Simulation summary

We ran hybrid DFT (HSE06) on InSnBi (Cm) and found that its volume per atom is 28 Å3/atom.